Within r²SCAN, Mg$_{2}$PdCuGa$_{4}$ (Amm2, orthorhombic) is found to have an absolute value of eQV_zz/h at the copper nucleus of 6.78 MHz and a frequency of the uppermost Cu NQR line of 3.89 MHz.